LaFe2Si [R3m] | PBEsol+DMFT | largest persistent d-electron local moment in the paramagnet 0.921 μ_B | maximum equal-time d-shell moment 1.965 μ_B | quasiparticle mass enhancement 1/Z 2.140
SnGe$_4$ [I4$_1$/a], (110) surface, H-capped slab of thickness 9.8 Å | GGA-PBEsol | ionization energy 4.63 eV
InCu$_2$Au$_3$ [Cmmm], (010) surface, 19.4 Å slab | HSE | vacuum work function 4.56 eV
Ir$_2$Ta [I4$_1$/amd] | r²SCAN+SOC | electronic density of states near the Fermi level (within about 0.4 eV) 0.455 states/eV per atom
Al$_5$Ni$_4$Ti [P4/mmm], (101) surface, 11.2 Å slab | r²SCAN | surface energy 2.40 J m-2
Al$_2$In$_2$NP$_3$ [P3m1], (11$\bar{2}$0) surface, 9.6 Å slab | r²SCAN+D4 | ionization energy 5.45 eV
NiPd$_2$Se$_4$ [Imma] | HSE | electronic density of states near the Fermi level (within about 0.4 eV) 0.382 states/eV per atom
Co2PtNi [I4/mmm], (100) surface, 7.2 Å film | r²SCAN+rVV10 | electronic density of states near the Fermi level (within about 0.2 eV) 0.919 states/eV per atom | near-E$_F$ spin polarization -71.49 % | largest local spin magnetic moment μ$_{spin}$ 2.213 μ_B
Ta3Mo [Pmma] | vdW-DF-cx | electronic density of states near the Fermi level (within about 0.2 eV) 0.919 states/eV per atom
Co$_3$Hf$_2$Sc$_2$ [R$\bar{3}$m], Sc-site Nb (NbSc), 1 out of 8 | r²SCAN | electronic density of states near the Fermi level (within about 0.4 eV) 0.594 states/eV per atom
Zn$_5$Ba [Cmcm], Zn-site Au (AuZn) (site 2 of 3), 1 out of 20 | optB88-vdW (remark: doubtful: it includes the strain energy of another functional's geometry) | ΔE$_{sub}$ -0.58 eV
Cs$_2$GeClBr$_5$ [I4mm], Ge-site Si (SiGe), 1 out of 4 | HSE (remark: doubtful) | theoretical widest DOS gap near the Fermi level E$_F$ 2.147 eV
ZnCu$_5$Pt$_2$ [Pbam] | GGA-PBEsol | electronic density of states near the Fermi level (within about 0.4 eV) 0.263 states/eV per atom
YCuSi [P-6m2] | HSE | electronic density of states near the Fermi level (within about 0.4 eV) 0.439 states/eV per atom
SrLaTi2O6 [I-42m], neutral Ti vacancy, 40-atom cell | r²SCAN | electronic density of states near the Fermi level (within about 0.4 eV) 0.000 states/eV per atom
Sn$_2$AuLi$_2$ [I4$_1$/amd], (001) surface, 14.7 Å slab | r²SCAN | surface energy 0.98 J m-2
Al$_2$Cu$_4$Ti$_3$ [P$\bar{3}$m1], Al-site Ga (GaAl), 1 out of 8 | GGA-PBEsol | ΔE$_{sub}$ 0.11 eV
Zn$_2$MgSSe$_2$ [I$\bar{4}$m2], (100) surface, 6.0 Å slab | DFT-LDA | ionization energy 6.02 eV
Fe2AlGe [Pm-3m], neutral Al-on-Fe antisite, 32-atom cell, from the pure elements | r²SCAN | formation enthalpy 0.61 eV
SnIn$_2$PdPt$_2$Y$_3$ [Amm2], (010) surface, 13.3 Å slab | optB88-vdW (remark: doubtful: it includes the strain energy of another functional's geometry) | surface energy 1.58 J m-2
CuSiO$_3$ [Pmma], Cu-site Li (LiCu), 1 out of 8 | HSE (remark: not the ground state; doubtful: it includes the strain energy of another functional's geometry) | ΔE$_{sub}$ -0.36 eV
Al$_2$PbSrO$_6$ [Fm$\bar{3}$m] | r²SCAN (remark: doubtful: the cell and its end members may not have kept one structure) | ΔE$_{mix}$ vs. Pm$\bar{3}$m SrAlO$_3$ and Pm$\bar{3}$m PbAlO$_3$ -8.804 meV per atom
ZnRhHf$_2$, film with its surfaces parallel to the (110) planes, ≈9-Å-thick layer | optB88-vdW | electronic density of states near the Fermi level (within about 0.2 eV) 0.791 states/eV per atom
SrHBr$_2$ [Pm] | PET-OMAD-S+D3(BJ) (machine-learned potential) | formation energy per atom -1.83 eV/atom